Calculated properties

compound & symmetry & system & functional & remark & result \\
\hline
Ti5Si3 & P63/mcm & Br trapped at a vacancy of Si, Br next to 9 Ti and 2 Si, including the vacancy's formation, Br taken from HBr with release of H2, removed Si referred to the pure element & PBEsol on rescaled r²SCAN geometries & not checked against measurements & solution energy E_sol excluding zero-point energy 2.14 eV; solution energy including r2SCAN zero-point energy 2.14 eV \\
HfC & Fm-3m & interstitial Si & DFT (r2SCAN) & not checked against measurements & dissolution energy of Si, referenced to bulk Si 5.62 eV \\
AlTa2C & P63/mmc & Rh on the Al site (Rh_Al) & RPBE on r²SCAN geometries & not checked against measurements & solution energy of Rh relative to bulk Rh and bulk Al 0.21 eV \\
TiRu & Pm-3m & Ga on the Ru site (Ga_Ru), rich limits set by the pure elements or spontaneous vacancies, ignoring other compounds & RPBE on r²SCAN geometries & not checked against measurements & heat of solution of bulk gallium at the Ru-rich limit 1.00 eV; heat of solution of bulk gallium at the Ti-rich limit -0.48 eV \\
RuO2 & P42/mnm & bound He–vacancy pair, with the vacancy on the O site,, He next to 3 Ru and 1 O, including the vacancy's formation, He taken from He gas, removed O referred to the pure element & r²SCAN+rVV10 on rescaled r²SCAN geometries & not checked against measurements; run without spin, though r2SCAN would give the crystal moments; it has a very soft mode at the vacancy, so its vibrations are rough & solution energy including r2SCAN zero-point energy 4.91 eV \\
Al3Ti & I4/mmm & Y on the Al site (Y_Al), the lowest of the inequivalent sites & RPBE on r²SCAN geometries & not checked against measurements & solution energy of Y relative to bulk Y and bulk Al 1.34 eV \\
Zr & P63/mmc & substitutional Zn dopant (Zn_Zr) & optB86b-vdW on r²SCAN geometries & not checked against measurements & dissolution energy of Zn, referenced to bulk Zn -0.22 eV \\
a-SiO_x with x = 1.5 (simulation cell: Si44O66) & - & one HF molecule, at one cell's lowest site, centred 2.63 Å from the nearest atom of the undisturbed glass, closest contact H to O 1.70 Å & r²SCAN on r²SCAN+rVV10 geometries & not checked against measurements; the glass is a bond-switching model & energy of solution from the gas phase (negative if energetically favourable) -0.45 eV \\
AlV2C & P63/mmc & Au on the C site (Au_C) & RPBE on r²SCAN geometries & not checked against measurements & solution energy of Au relative to bulk Au and diamond 6.84 eV \\
Ru2Al3 & I4/mmm & Cr on Ru's site, rich limits set by the pure elements or spontaneous vacancies, ignoring other compounds & PBEsol on r²SCAN geometries & not checked against measurements & heat of solution of bulk chromium at the Ru-rich limit 1.57 eV; heat of solution of bulk chromium at the Al-rich limit -0.11 eV \\
added Pt atom in a-Ni50Zr50 & - & relaxed from the largest voids, mean over sites & RPBE on r²SCAN geometries & not checked against measurements; a learned potential made the glass & E_sol (ref. bulk Pt) -1.46 eV; transition-state solution energy for the easiest hop, relative to bulk platinum -0.45 eV \\
glassy GeSe & - & one Ar atom, at one cell's lowest site, centred 3.42 Å from the nearest atom of the undisturbed glass, closest contact Ar to Se 3.55 Å & r²SCAN on r²SCAN+rVV10 geometries & not checked against measurements; a learned potential made the glass & energy of solution from the gas phase (negative if energetically favourable) -0.03 eV \\
NbB2 & P6/mmm & Fe on B's site & DFT (r2SCAN) & not checked against measurements; the ideal crystal is unstable in this method & solution energy of Fe relative to bulk Fe and bulk B 1.23 eV \\
added Zn atom in a-GeO2 & - & charge +1, Fermi level at mid-gap, mean over cells' lowest sites & PBEsol on r²SCAN geometries & not checked against measurements; a learned potential made the glass; charge or spin leaves the guest in some cells & E_sol (ref. bulk Zn) -0.08 eV; formation energy with μ_Zn set to the energy of an isolated Zn atom -1.66 eV \\
normal-density amorphous SiO2 prepared by bond switching with a single Ir interstitial & - & charge -1, Fermi level at mid-gap, mean over cells' lowest sites & r²SCAN+rVV10 on r²SCAN geometries & not checked against measurements; the glass is a bond-switching model & E_sol (ref. bulk Ir) 5.84 eV; formation energy with μ_Ir set to the energy of an isolated Ir atom -1.74 eV \\
Mo3Si & Pm-3n & Ni on the Si site (Ni_Si), rich limits set by the pure elements or spontaneous vacancies, ignoring other compounds & DFT (r2SCAN) & not checked against measurements & heat of solution of bulk nickel at the Mo-rich limit -0.09 eV; heat of solution of bulk nickel at the Si-rich limit 1.24 eV \\
TiSi & Pnma & Cr on the Ti site (Cr_Ti) & RPBE on r²SCAN geometries & not checked against measurements & solution energy of Cr relative to bulk Cr and bulk Ti 1.69 eV \\
AlTi2C & P63/mmc & Mg interstitial (Mg_i) & optB86b-vdW on r²SCAN geometries & not checked against measurements; it pushes an atom of Al off its site & dissolution energy of Mg, referenced to bulk Mg 1.88 eV \\
ZrB2 & P6/mmm & Y on the Zr site (Y_Zr), rich limits set by the pure elements or spontaneous vacancies, ignoring other compounds & DFT (r2SCAN) & not checked against measurements; may not be converged with the cell's size & heat of solution of bulk yttrium at the Zr-rich limit 1.17 eV; heat of solution of bulk yttrium at the B-rich limit -2.03 eV \\
IrSi & Pnma & Ag on the Si site (Ag_Si) & RPBE on r²SCAN geometries & not checked against measurements & solution energy of Ag relative to bulk Ag and bulk Si 3.42 eV \\
added Ru atom in a-MgAl2O4 & - & charge +1, Fermi level at mid-gap, mean over cells' lowest sites & HSE06 on r²SCAN geometries & not checked against measurements; a learned potential made the glass & formation energy with μ_Ru set to the energy of an isolated Ru atom -2.00 eV \\
Mo3Al & Pm-3n & Ti on Mo's site, rich limits set by the pure elements or spontaneous vacancies, ignoring other compounds & optB86b-vdW on r²SCAN geometries & not checked against measurements & heat of solution of bulk titanium at the Mo-rich limit -0.42 eV; heat of solution of bulk titanium at the Al-rich limit -0.72 eV \\
AlRu & Pm-3m & Ir on the Ru site (Ir_Ru), rich limits set by the pure elements or spontaneous vacancies, ignoring other compounds & PBEsol on r²SCAN geometries & not checked against measurements & heat of solution of bulk iridium at the Ru-rich limit -0.85 eV; heat of solution of bulk iridium at the Al-rich limit -2.10 eV \\
an extra Pt atom in hydrogenated amorphous silicon nitride (SiN:H) with 20% H & - & charge +2, Fermi level at mid-gap, mean over cells' lowest sites & PBEsol on r²SCAN geometries & not checked against measurements; the glass is a bond-switching model; the glass settled further in some cells; charge or spin leaves the guest in some cells; an electronic state is unsure & E_sol (ref. bulk Pt) 3.27 eV; formation energy with μ_Pt set to the energy of an isolated Pt atom -3.14 eV \\
ZrSi2 & Cmcm & Pd on the Zr site (Pd_Zr) & PBEsol on r²SCAN geometries & not checked against measurements & solution energy of Pd relative to bulk Pd and bulk Zr 2.65 eV \\
AlOs & Pm-3m & W on the Al site (W_Al) & DFT (r2SCAN) & not checked against measurements & solution energy of W relative to bulk W and bulk Al 0.07 eV \\
TiAlN2 & I41/amd & Nb on Al's site, an ordered alloy & PBEsol on r²SCAN geometries & not checked against measurements & solution energy of Nb relative to bulk Nb and bulk Al -0.41 eV \\
an extra Mo atom in amorphous MgSiO3 & - & charge +1, Fermi level at mid-gap, mean over cells' lowest sites & DFT (r2SCAN) & not checked against measurements; a learned potential made the glass; the glass settled further in some cells & E_sol (ref. bulk Mo) 3.03 eV; formation energy with μ_Mo set to the energy of an isolated Mo atom -2.58 eV \\
glassy As2Se3 & - & one CO2 molecule, at one cell's lowest site, centred 3.07 Å from the nearest atom of the undisturbed glass, closest contact O to Se 3.29 Å & r²SCAN+rVV10 & not checked against measurements; a learned potential made the glass & energy of solution from the gas phase (negative if energetically favourable) -0.41 eV; change in zero-point energy on dissolution 0.02 eV \\
interstitial Ca in amorphous SiOCN containing 11% H & - & charge +2, Fermi level at mid-gap, mean over cells' lowest sites & DFT (r2SCAN) & not checked against measurements; the glass is a bond-switching model & E_sol (ref. bulk Ca) -1.28 eV; formation energy with μ_Ca set to the energy of an isolated Ca atom -3.39 eV \\
WSi2 & I4/mmm & F trapped at a vacancy of Si, F next to 1 W and 4 Si, including the vacancy's formation, F taken from HF with release of H2, removed Si referred to the pure element & RPBE on rescaled r²SCAN geometries & not checked against measurements; vacancy energies converge slowly with the cell's size in this crystal & solution energy E_sol excluding zero-point energy 3.51 eV; solution energy including r2SCAN zero-point energy 3.45 eV \\
an extra Ag atom in amorphous W39Si23N38 & - & relaxed from the largest voids, mean over sites & DFT (r2SCAN) & not checked against measurements; a learned potential made the glass; an estimate, as the glass settled further at some sites & E_sol (ref. bulk Ag) 0.94 eV \\